Calculated properties

[r²SCAN+rVV10] Al1 Br6 K1 Pd1 in P-1: ΔH_f = -1.1 eV per atom
[r²SCAN+U] Cs2FeO(PO4) in C2221: ΔH_f = -2.3 eV per atom
[DFT (PBE)] Ba1 Dy2 Ni1 O5 in Immm: ΔH_f = -2.7 eV per atom
[r2SCAN meta-GGA] Ag2 Al3 Au1 Gd3 in P-62m: ΔH_f = -0.5 eV per atom